{"compound": "La2RhSi3", "space_group": "#191", "system": "Si-site Al (AlSi), 1 in every 12 substituted", "method": "DFT (r2SCAN)", "mean density of states in a window of roughly ±0.4 eV centred on EF [states/eV per atom]": 0.465}
{"compound": "TaPd2", "space_group": "Immm", "system": "Ag substituting for Ta, 1 in 9", "method": "hybrid DFT (HSE06)", "substitutional energy [eV]": 1.44}
{"compound": "SrCu2Sn", "space_group": "P63/mmc", "method": "PET-OMAD-S (machine-learned potential)", "frequency of the lowest Γ-point optical mode (negative values denote imaginary frequencies) [cm^-1]": 40.81}
{"compound": "Pt14RhW", "space_group": "#123", "system": "neutral Pt vacancy (VPt) (site 2 of 5), 32-atom cell, chemical potentials of the pure elements", "method": "DFT (PBEsol)", "ΔEf [eV]": 0.96}